At the PBE0@PBE level, the (001) surface of YNbO4 (P2/c) (13.1 Å film) shows a calculated minimum direct energy gap of 6.295 eV. When bulk YNbO4 (C2/c) is measured, the optical gap is 4.4 eV (luminescence excitation spectrum).

At the DFT (PBE) level, Ti2VW3N6 (Imm2) (remark: doubtful) shows a density of states N(E) averaged over approximately EF ± 0.4 eV of 0.217 states/eV per atom.

At the MACE-MPA-0 (machine-learned potential) level, iodine replacing selenium (site 2 of 3) in Mg₂Hg₂TeSe₃ (R3m, no. 160) (1 in 12) shows a substitutional energy of 0.16 eV.

According to hybrid DFT (HSE06), a (110)-oriented surface of BaSrBiCl (P4/mmm, no. 123) (9.9 Å film) has an EA of 2.54 eV.